Simulation summary

We ran DFT (r2SCAN) on RbIF2 (P63/mmc, no. 194) and found that its V/N is 29 Å3/atom.